Simulation summary

ordered Cd₀.₆₂₅Hg₀.₁₂₅Zn₀.₂₅Te (space group #156) by Stillinger-Weber (force field) → C44 16.43 GPa, ν_H 0.314, longitudinal sound speed in the polycrystalline material 3.415 km s⁻¹, S-wave velocity of the polycrystalline material 1.777 km s⁻¹, Θ_D (elastic) 185.7 K
Co₄Mn₃Zn (space group #166) by DFT-PBEsol → computed bandgap 0.00 eV